Computed values

α-cristobalite SiO$_2$(101) slab with single (Q3) silanols at a coverage of 4.9 nm⁻², Sn atom (bonded to 4 Cl, and to O of the surface) of intact adsorbed SnCl4, adsorbate coverage of 0.61 per nm² by PBEsol ΔSCF on r²SCAN+rVV10 geometries (remark: not checked against measurements) => tin 3d5/2 core-electron binding energy shift (ΔCEBE) from Sn bonded to 4 Cl in gaseous SnCl$_4$ -1.09 eV